[DFT-r2SCAN] SrMg2Ge (P4/nmm): V/N = 28.7 Å³/atom